Simulation summary

At the r2SCAN linear response, mean field level, the iron gallium arsenide FeGaAs2 (space group I-42d) shows a mean-field Néel temperature by linear response of 984 K.
According to r2SCAN linear response, mean field, the sodium manganese nickel phosphide Na3Mn2NiP3 (space group P4/nmm) (transition: Néel) has a mean-field Néel temperature by linear response of 1338 K.